Computed values

metathesis reaction HfI4 + SiCl4 → HfClI3 + SiCl3I in the gas phase
functional: ωB97X-D3(BJ)
Hf–I interatomic distance for the bond that reacts in the first reactant: 2.64 Å
Mayer bond order in reactant 1 of the Hf–I bond involved in the reaction: 1.26
Hf Hirshfeld charge (first reactant): 0.39 e
reacting Si-Cl bond distance in reactant 2: 2.02 Å
Mayer's bond order for the reacting silicon-chlorine bond in the second-listed reactant: 1.25
Hirshfeld partial charge on the Si atom of the second reactant: 0.34 e

pre-reaction complex of the gas-phase insertion HfI4 + SiHCl → Hf(SiHClI)I3, calculated as a singlet
functional: ωB97X-D3(BJ)
Hf–I separation for the bond that undergoes scission in the reaction: 2.76 Å
hafnium-iodine bond order from Mayer analysis for the bond that the reaction breaks: 0.79
r_Hf–Si (bond formed during the reaction): 3.32 Å
MBO(Hf–Si) for the bond formed during the reaction: 0.20
r_Si–I (bond formed during the reaction): 2.69 Å
MBO(Si–I) for the bond formed during the reaction: 0.68

the reactant complex of the gas-phase ligand exchange HfH3I + AlH3 → HfH4 + AlH2I, singlet
functional: ωB97X-D3(BJ)
Hf–I separation for the bond that undergoes scission in the reaction: 2.67 Å
hafnium-iodine bond order from Mayer analysis for the bond that the reaction breaks: 1.14
Al–H separation for the bond that undergoes scission in the reaction: 1.68 Å
aluminum-hydrogen bond order from Mayer analysis for the bond that the reaction breaks: 0.58
r_Hf–H (bond formed during the reaction): 2.07 Å
MBO(Hf–H) for the bond formed during the reaction: 0.38